Simulation summary

Crystal & System & Method & Remark & C 1s binding energy (referenced to the vacuum level of the adsorbate-free surface, calibrated to one measured line) [eV] \\
\hline
(101) surface of α-cristobalite SiO$_{2}$ with a single-silanol density of 4.9 nm⁻² & C atom (in a molecule with no bond to the surface; bonded to 2 C and N) of intact adsorbed aniline, adsorbed at a surface density of 0.61 × 10¹⁴ per cm² & r2SCAN ΔSCF on r2SCAN+rVV10 geometries & its lab check passed, but had no case like this & 291.54 \\